DFT results

Li2PdCd in Fm-3m; r²SCAN, for the best-conducting or the mean polarisation; energy ħω_pl of the lowest plasma resonance (highest-conductivity or mean polarisation) 6.96 eV
Ta3O7 in I-4m2; r²SCAN+rVV10, for the best-conducting or the mean polarisation; energy ħω_pl of the lowest plasma resonance (highest-conductivity or mean polarisation) 1.99 eV
CaNiAs in P6_3/mmc, wavelength: 633, thickness: 10; PBEsol, for the best-conducting or the mean polarisation; energy ħω_pl of the lowest plasma resonance (highest-conductivity or mean polarisation) 2.82 eV
Li2PtTe in F-43m; r²SCAN+rVV10, for the best-conducting or the mean polarisation; energy ħω_pl of the lowest plasma resonance (highest-conductivity or mean polarisation) 5.48 eV
SrNiGe in Pnma; r²SCAN, for the best-conducting or the mean polarisation; energy ħω_pl of the lowest plasma resonance (highest-conductivity or mean polarisation) 12.70 eV
MgPdSn in F-43m; r²SCAN, for the best-conducting or the mean polarisation; energy ħω_pl of the lowest plasma resonance (highest-conductivity or mean polarisation) 2.72 eV
Na2Sr2Hg in I4/mmm, wavelength: 633, thickness: 10; PBEsol, for the best-conducting or the mean polarisation; energy ħω_pl of the lowest plasma resonance (highest-conductivity or mean polarisation) 6.70 eV
MgIn2 in P4/mmm; r²SCAN, for the best-conducting or the mean polarisation; energy ħω_pl of the lowest plasma resonance (highest-conductivity or mean polarisation) 11.53 eV
ScCuSi in Pnma, wavelength: 633, thickness: 10; PBE, for the best-conducting or the mean polarisation; energy ħω_pl of the lowest plasma resonance (highest-conductivity or mean polarisation) 15.81 eV
Mo2Si3 in I4/mmm; r²SCAN+rVV10, for the best-conducting or the mean polarisation; energy ħω_pl of the lowest plasma resonance (highest-conductivity or mean polarisation) 22.09 eV
MgTe3 in Im-3m; r²SCAN+rVV10, for the best-conducting or the mean polarisation; energy ħω_pl of the lowest plasma resonance (highest-conductivity or mean polarisation) 16.85 eV
AuCu3-type LuGa3; r²SCAN, for the best-conducting or the mean polarisation; energy ħω_pl of the lowest plasma resonance (highest-conductivity or mean polarisation) 14.59 eV
CaMg2 in Fd-3m; r²SCAN, for the best-conducting or the mean polarisation; energy ħω_pl of the lowest plasma resonance (highest-conductivity or mean polarisation) 10.06 eV
SrRu2P2 in I4/mmm, wavelength: 633, thickness: 10; r²SCAN, for the best-conducting or the mean polarisation; energy ħω_pl of the lowest plasma resonance (highest-conductivity or mean polarisation) 17.98 eV
NaMo6Se8 in R-3; r²SCAN, for the best-conducting or the mean polarisation (remark: above a zero of ε1 at 0.23 eV that is too damped to count); energy ħω_pl of the lowest plasma resonance (highest-conductivity or mean polarisation) 21.60 eV
YRe2SiC in Cmcm; r²SCAN, for the best-conducting or the mean polarisation (remark: above a zero of ε1 at 1.43 eV that is too damped to count); energy ħω_pl of the lowest plasma resonance (highest-conductivity or mean polarisation) 19.42 eV
NiSeI in Pmmn; r²SCAN+rVV10, for the best-conducting or the mean polarisation; energy ħω_pl of the lowest plasma resonance (highest-conductivity or mean polarisation) 3.95 eV
Zr4PdZn in Cmmm; r²SCAN, for the best-conducting or the mean polarisation; energy ħω_pl of the lowest plasma resonance (highest-conductivity or mean polarisation) 14.62 eV
Li2MgSn3 in P-3m1; r²SCAN, for the best-conducting or the mean polarisation; energy ħω_pl of the lowest plasma resonance (highest-conductivity or mean polarisation) 3.09 eV
TaVP in I4/mmm, wavelength: 450, thickness: 10; PBEsol, for the best-conducting or the mean polarisation; energy ħω_pl of the lowest plasma resonance (highest-conductivity or mean polarisation) 22.15 eV
Heusler LiNi2Ge; r²SCAN, for the best-conducting or the mean polarisation; energy ħω_pl of the lowest plasma resonance (highest-conductivity or mean polarisation) 17.35 eV
ZrCuSi in P6_3/mmc, wavelength: 633, thickness: 10; PBEsol, for the best-conducting or the mean polarisation (remark: above a zero of ε1 at 1.36 eV that is too damped to count); energy ħω_pl of the lowest plasma resonance (highest-conductivity or mean polarisation) 16.23 eV
Li4Y3S5 in R-3m; r²SCAN+rVV10, for the best-conducting or the mean polarisation; energy ħω_pl of the lowest plasma resonance (highest-conductivity or mean polarisation) 2.65 eV
PdAuAl4 in I4_1/amd; r²SCAN, for the best-conducting or the mean polarisation; energy ħω_pl of the lowest plasma resonance (highest-conductivity or mean polarisation) 2.54 eV